Computed values

* Sn2GeSi (space group Pmm2): HSE06 shear modulus (Hill average) 38.91 GPa, Young's modulus (Hill average) 95.60 GPa, Poisson's ratio (Hill average) 0.229, Vickers hardness (empirical estimate) 5.875 GPa, longitudinal speed of sound in a polycrystal 4.680 km/s, transverse speed of sound in a polycrystal 2.776 km/s